First-principles data

Zr2HfN (space group Cmc2_1), (100) surface, 8.0 Å slab by HSE06 -> work function Φ 3.0 eV
Ti3Sb (space group I4/mcm), (101) surface, 7.0 Å slab by r2SCAN+SOC -> work function Φ 3.6 eV
SnAg5Mg4 (space group P4/mmm), (110) surface, 4.8 Å slab by GGA-PBEsol -> work function Φ 4.0 eV
AlNiSc2, thin (110)-oriented layer, ~9 Å thick, outermost Al replaced by Ga by r²SCAN -> work function Φ 3.6 eV
Al3NiCoRh (space group P4mm), (110) surface, 6.2 Å slab by BEEF-vdW -> work function Φ 5.0 eV
PdNiF2 (space group R-3m), (11-20) surface, 7.1 Å film by GGA-PBEsol -> work function Φ 4.5 eV
In3Se4, neutral Se vacancy (6-fold site) in a sheet, 28-atom cell by r2SCAN+SOC (remark: doubtful) -> work function Φ 5.1 eV
MoTa5 (space group P4/mmm), (110) surface, 4.6 Å slab by GGA-PBEsol -> work function Φ 4.7 eV
CoVSi (space group Pnma), (001) surface, 13.5 Å slab by optPBE-vdW -> work function Φ 4.5 eV
RuTa, thin (010)-oriented layer, approximately 10 Å thick by r²SCAN -> work function Φ 4.1 eV
ZrNiGeAs (space group P4/nmm), (100) surface, 3.7 Å slab by GAM -> work function Φ 4.0 eV
CoRuZrSc (space group F-43m), (110) surface, 11.2 Å slab by r²SCAN -> work function Φ 4.1 eV
Cu4Pt3 (space group R3m), (11-20) surface, 6.7 Å slab by r2SCAN+D3(BJ) -> work function Φ 4.7 eV
TaZrC2 (space group P4/nmm), (100) surface, 8.0 Å slab by GGA-PBEsol -> work function Φ 3.6 eV
Sc2YTe4 (space group C2/m), (001) surface, 12.8 Å slab by HSE03 -> work function Φ 4.6 eV
Nb5Te4 (space group I4/m), (110) surface, 14.5 Å slab by GGA-PBEsol -> work function Φ 3.8 eV
VTiZr2N4 (space group R3m), (11-20) surface, 4.6 Å slab by r²SCAN -> work function Φ 3.0 eV
La2NiAu2 (space group C2/m), (010) surface, 4.0 Å film by HSE06 -> work function Φ 2.5 eV
Hf4TiC5 (space group I4/m), (100) surface, 10.8 Å film by rev-vdW-DF2 -> work function Φ 4.1 eV
ScAlGe, (100) film, about 8 Å thick (on the ordered crystal's own axes), with Ga for the outermost Al by LDA -> work function Φ 3.5 eV
Ag2GeSbS4 (space group Pmn2_1), (010) surface, 12.0 Å slab by r²SCAN (remark: doubtful) -> work function Φ 4.8 eV
L12 Pt3Mn, (311) surface, 7.0 Å slab by GGA-PBEsol -> work function Φ 5.1 eV
1T-TaTe2 (space group P-3m1), ultrathin sheet, layer count 2 by HSE06+D3(BJ) (remark: doubtful) -> work function Φ 4.5 eV
BaAl2Sn2 (space group I4/mmm), (100) surface, 9.3 Å film by TASK -> work function Φ 3.8 eV
ThPt2B2C (space group I4/mmm), (100) surface, 5.7 Å film by GGA-PBEsol -> work function Φ 4.4 eV
WV9 (space group P2_1/m), (010) surface, 8.4 Å slab by SOGGA -> work function Φ 4.8 eV
TaNb4Ru5 (space group P4/m), (110) surface, 10.1 Å film by GGA-PBEsol -> work function Φ 4.2 eV
Co2PtSi2 (space group P4/mbm), (100) surface, 6.6 Å film by HSE06 (remark: doubtful) -> work function Φ 4.8 eV
SnMgSr (space group Pnma), (100) surface, 8.1 Å slab by GGA-PBEsol -> work function Φ 4.1 eV
ZnNb4Ti4 (space group I4/mmm), (100) surface, 14.0 Å slab by HSE06 -> work function Φ 3.5 eV
InMg5 (space group Amm2), (100) surface, 8.1 Å slab by GGA-PBEsol -> work function Φ 3.5 eV
Al8Ga2V (space group P-1), (001) surface, 20.8 Å slab by MS-B86bl -> work function Φ 4.2 eV